DFT results

zirconium diboride in P6/mmm, niobium hopping between interstitial positions | r²SCAN | magnetic moment of Nb in the lowest-energy state: 0 μ_B | relaxation volume in the lowest-energy state: 32.4 Å^3 | shortest Nb–B interatomic distance in the most stable configuration: 2.02 angstrom | shortest Nb–Zr interatomic distance in the most stable configuration: 2.52 angstrom